Simulation summary

Within PBE+D3(BJ), Pt3TeSe5 (P3m1) (biaxial ε∥ = +1.5%, (0001) plane) is found to have a strain-induced change in total energy of 5.071 meV atom⁻¹ and a mean in-plane stress σ∥ (positive = tensile) of 2.678 GPa. Within HSE06@PBE, Hf2YCsO6 (P4/mmm) is found to have a theoretical bandgap energy of 4.7 eV. AuPSn2O6 (Pmm2) was studied in PBE, where its theoretical bandgap energy equals 0.2 eV. Mn3W2Si (P63/mmc) (-3.6% uniaxial strain parallel to [0001]) was studied in SCAN, where its theoretical bandgap energy equals 0.0 eV. Within r²SCAN, EuSrHfZrO6 (F-43m) (at 4 GPa) is found to have a magnetization M of 0.7 Bohr magnetons per atom. Within Stillinger-Weber (force field), ZnHgS2 (P63mc) is found to have a Voigt–Reuss–Hill shear modulus of 28.23 GPa, an isotropic Young's modulus in the Voigt–Reuss–Hill (VRH) scheme of 76.41 GPa, an elastic constant C11 of 130.2 GPa, an elastic constant C12 of 67.41 GPa, an elastic constant C13 of 63.87 GPa and an elastic constant C33 of 130.0 GPa. pyrite-type CuS2 (relaxed from Pa-3) was studied in PBE+D3(BJ), where its ρ_calc equals 4.511 g/cm3, its avg. NN distance rNN equals 2.158 Å, its a equals 5.728 Å and its minimum nearest-neighbour distance for Cu equals 2.425 Å. In the lab, it shows a density of 4.24 g/cm³ (pyrite type) and a = 5.79 Å (pyrite, synthesized under high pressure). rhombohedral NbKO3 (biaxial ε∥ = -1%, (0001) plane) was studied in PBEsol (remark: doubtful: the result may have an error that comes from the set-up or the analysis), where its hole effective mass (harmonic mean over directions) equals 1.412 m_0.